Simulation summary

AlB5N6 (space group #146), Si atom occupying a N lattice site (site 1 of 4), on 1 of 24 sublattice sites by PBEsol → substitution energy 11.10 eV